[DFT-PBEsol] VTaLa2O8 [I-4m2]: me* = 1.60 mₑ
[hybrid DFT (HSE06)] AuPbAs [R3m]: me* = 0.10 mₑ